Computed values

Within r2SCAN, Al3 Sc1 in Pm3̄m (L1₂ structure, superimposed hydrostatic tension of 2 GPa, (111)[112̄] shear, other stresses relaxed, stress and strain relative to the dilated cell) is found to have a strain enthalpy ΔH at shear strain γ = 17.5% of 86.4 meV/atom, a strain enthalpy ΔH at shear strain γ = 21% of 111.6 meV/atom, a strain enthalpy ΔH at shear strain γ = 22.8% of 124.2 meV/atom and a strain enthalpy ΔH at shear strain γ = 24.5% of 136.6 meV/atom.
Within optB88-vdW//rev-vdW-DF2, the surface reaction HCOOH_ads → HCOO_ads + H_ads on Mo(321) with 1.2 × 10¹⁴ cm⁻² of preadsorbed C₆H₆ (slab cell with a surface area of 1.67 nm²) (remark: the same calculation in rev-vdW-DF2 missed its lab check on clean surfaces' barriers; the clean surface's cell may differ in width) is found to have a change in apparent activation energy relative to the clean surface, both measured from the gas phase of -0.24 eV.
Within LC-ωPBE-D3(BJ)/SMD//B3LYP-D4, HF₂⁻ attack on Ge(GeH₃)(SiH₃)₂–H (molecular model of SiGe) in water with rupture of the Ge–H bond (with 3 extra water molecules treated explicitly, 1 mol L⁻¹ etchant, direct pathway involving no adduct) (remark: this method missed its lab check; ωB97M-V's barriers for Ge and SiGe are far above those from measured etch rates) is found to have a Gibbs free energy barrier at 25 °C (largest rise from the reactants or any preceding minimum) of 145.7 kJ mol⁻¹ and a per-bond log10 TST rate (rate in s⁻¹) for 1 M etchant at T = 25 °C of -12.7.
hexafluoroacetylacetone (enol) adsorbed on Si(100)-(2×1), with one F on each dimer atom (associative (non-dissociative) adsorption at 0.85 nm⁻²) was studied in r²SCAN+rVV10 (remark: not checked against measurements; at best metastable, as a reacted form is lower in r2SCAN+rVV10), where its ΔE_ads (negative means binding) equals -0.59 eV.
Within BEEF-vdW on rev-vdW-DF2 geometries, an ordered monolayer of the phosphonic acid C6H6F9O3P (R-PO(OH)2 → RPO3H* + H*, R = 1H,1H,2H,2H-perfluorohexyl, H* on a surface anion) on bare monoclinic WO3(001) (remark: not checked against measurements; a small difference, which magnifies errors; at one density or more, protons moved, so the layer isn't quite the equation's product) is found to have a differential reaction energy per molecule from 1.84 to 3.69 molecules/nm² (negative = favorable) of -1.9 eV.
Within r²SCAN + harmonic transition-state theory, interstitial carbon (Cᵢ) diffusion in N6 Ta5 in P6₃/mcm (C sitting on an N site, N displaced, lowest-diffusivity direction, parallel to [001]) (remark: not checked against measurements; the real crystal is probably full of vacancies, unlike this ideal one; most of the impurity would be trapped at vacancies, so a measured diffusivity would be lower) is found to have a base-10 logarithm of the diffusivity D (m²/s) at 100 °C of -54.1, a base-10 logarithm of the diffusivity D (m²/s) at 400 °C of -32.6, a base-10 logarithm of the diffusivity D (m²/s) at 800 °C of -22.6, an apparent activation energy of the diffusion coefficient at 400 °C of 3.57 eV and a common logarithm of the diffusion frequency factor D₀ in m²/s at 400 °C of -5.8.
An O atom (neighbours Zn at 1.90 Å (which has 4 O), In at 2.09 Å (6 O), In at 2.22 Å (6 O)) in amorphous In-Zn-O with In:Zn = 5:1 (pristine structure from quench run 6, 1 eV line broadening, absolute energy scale set by the measured peak of ZnO) was studied in LAK with a full core hole on r²SCAN geometries (remark: not checked against measurements; a learned potential made the glass), where its oxygen K-edge photoabsorption cross section at peak 1 of 3 equals 0.71 Mb, its O K-edge XAS intensity at the top of peak 2 of 3 (as a cross section) equals 0.79 Mb and its oxygen K-edge X-ray absorption cross section at peak 3 of 3 equals 0.76 Mb.
Within harmonic transition-state theory on optB88-vdW//rev-vdW-DF2, adsorbed CH₃CH₂CH₂ → adsorbed CH₃CHCH₂ + adsorbed H on θ-CuAl₂(101) with Al/Cu termination (remark: the same calculation in rev-vdW-DF2 missed its lab check on barriers) is found to have a decadic logarithm of the forward rate coefficient in s⁻¹ at 200 °C of 0.6, a decadic logarithm of the forward rate coefficient in s⁻¹ at 300 °C of 2.7, a decadic logarithm of the forward rate coefficient in s⁻¹ at 400 °C of 4.2 and a common logarithm of the rate constant of the back reaction in s⁻¹ per site, at 300 °C and unit coverages of 8.0.
Within PBEsol, the band of the Ga-O stretch of O bonded to Ga and Si (one mode per cell) at the reacting site after the step O-SiH2(NHtBu)* + H2O → O-SiH2(OH)* + tBuNH2 (earlier: SiH2(NHtBu)2 binds at O-H and loses NHtBu as tBuNH2) on OH-terminated amorphous InGaZnO₄ (6.9 OH nm⁻²) (1.2 nm² per periodic cell) (remark: not checked against measurements; one small patch, and a learned potential made the glass; the product may have lower forms; rough, from few k-points) is found to have a sum of the two in-plane components of the infrared intensity per cell of 57 km/mol.
Within one-shot HSE06 on r²SCAN+rVV10 orbitals and geometries, a vacuum-separated HfO₂ (001) slab containing 6 cation planes and constructed from the antipolar orthorhombic structure (space group Pbca) (clean film indexed on a 10.0 × 5.2 × 5.0 Å cell, 1 Si_Hf per 52 Å² surface supercell, dopants in the outer cation layer) (remark: not checked against measurements) is found to have a dissolution energy of SiO2 (α-cristobalite) with formation of monoclinic HfO₂ of -0.031 eV per Si.
the aqueous reaction HF + SiF3(OGa(OH)2(H2O)) → SiF4 + Ga(OH)3(H2O) (undissociated molecules at 1 mol/L in pure water, no explicit solvent) was studied in ωB97M-V/SMD//B3LYP-D4 (remark: checked against only a few measurements; the continuum hydrates HF too weakly), where its Δ_rG(25 °C) equals 9.2 kJ mol⁻¹ and its E_el(products) − E_el(reactants) equals 22.5 kJ mol⁻¹.
The Bi(N) defect in Mo2 N1 in I4₁/amd was studied in r2SCAN, where its Bi Bader charge equals -0.51 e, its Bi site moment, m(Bi) equals 0 Bohr magnetons, its trace of the relaxation volume tensor equals 27.5 Å^3, its minimum Bi-Mo distance equals 2.48 Å and its minimum Bi-N distance equals 2.92 Å.